Within HSE06+D3(BJ), an interfacial S-vacancy–NH complex at the a-Al₂O₃/1L-MoS₂ interface (interface 1, 1.5 Å deep in the monolayer MoS₂) (remark: one site in one model; the passivant doesn't stay bonded at the defect; this method missed its lab check) is found to have an isotropic part of the 14N hyperfine tensor at the atom with the largest spin, charge state +1 of 35.8 MHz.

an O vacancy with 2 N in place of 2 O beside it near the interface of amorphous ZrO2 on amorphous Al2O3 (0.1 Å into the amorphous Al2O3 from interface 1) was studied in HSE06 (remark: one site in one model; the defect moves or rebonds away from this site; this method missed its lab check), where its isotropic part of the 14N hyperfine tensor at the atom with the largest spin, charge state +1 equals 26.0 MHz.

O-site N near the a-HfO₂/a-In₃GaZn₂O₈ interface (d = 6.4 Å from interface 1 into a-In₃GaZn₂O₈, first shell 1 Ga / 2 In / 1 Zn) was studied in HSE06 (remark: one site in one model; this method missed its lab check), where its isotropic part of the 14N hyperfine tensor at the atom with the largest spin, charge state +3 equals 23.3 MHz.

Within HSE06, an Al vacancy near the interface of Si3N4 on the polar faces of Al0.25Ga0.75N (5.8 Å into the Al0.25Ga0.75N from interface 1, the metal face, (0001), of Al0.25Ga0.75N against Si3N4, at a site bonded to 4 N) (remark: one site in one model; the defect moves or rebonds away from this site; this method missed its lab check) is found to have an isotropic part of the 14N hyperfine tensor at the atom with the largest spin, charge state +2 of 66.7 MHz.

Ga vacancy (V_Ga) near the heterojunction of pseudomorphic Al₀.₂₅Ga₀.₇₅N with GaN(0001) (GaN (0001̄) N-face against Al₀.₂₅Ga₀.₇₅N, interface 2, 1.0 Å into Al₀.₂₅Ga₀.₇₅N, site bonded to 4 N) was studied in HSE06 (remark: one site in one model; the defect moves or rebonds away from this site; this method missed its lab check), where its isotropic part of the 14N hyperfine tensor at the atom with the largest spin, charge state +2 equals 54.0 MHz.

Within HSE06, N on O's site near the interface of Al2O3 on Al0.25Ga0.75N(0001) (2.8 Å into the amorphous Al2O3 from interface 1, the Ga face, (0001), of Al0.25Ga0.75N against Al2O3, at a site bonded to 4 Al) (remark: one site in one model; this method missed its lab check) is found to have an isotropic part of the 14N hyperfine tensor at the atom with the largest spin, charge state +2 of 37.8 MHz.

Within HSE06, a Ga vacancy near the interface of SiO2 on GaN(1-100) (4.3 Å into the GaN from interface 2, at a site bonded to 4 N) (remark: one site in one model; this method missed its lab check) is found to have an isotropic part of the 14N hyperfine tensor at the atom with the largest spin, charge state -2 of 38.3 MHz.

Within HSE06, an O vacancy with added NH near the interface of amorphous HfO2 on amorphous In2O3 (1.3 Å into the amorphous In2O3 from interface 1) (remark: one site in one model; the passivant doesn't stay bonded at the defect; the defect moves or rebonds away from this site; its depth differs with its charge; this method missed its lab check) is found to have an isotropic part of the 14N hyperfine tensor at the atom with the largest spin, charge state +5 of 40.5 MHz.

Ga vacancy (V_Ga) near the heterojunction of pseudomorphic Al₀.₅Ga₀.₅N with GaN(0001) (in GaN, 1.6 Å from interface 2 (GaN (0001̄), N face, against Al₀.₅Ga₀.₅N), 4 N neighbours) was studied in HSE06 (remark: one site in one model; this method missed its lab check), where its isotropic part of the 14N hyperfine tensor at the atom with the largest spin, charge state -1 equals 18.9 MHz.

Within HSE06, V_O with 2 N substituting for 2 adjacent O, near the amorphous HfO₂/amorphous Al₂O₃ interface (a-Al₂O₃ side of interface 1, d = 0.1 Å) (remark: one site in one model; this method missed its lab check) is found to have an isotropic part of the 14N hyperfine tensor at the atom with the largest spin, charge state +5 of 35.3 MHz.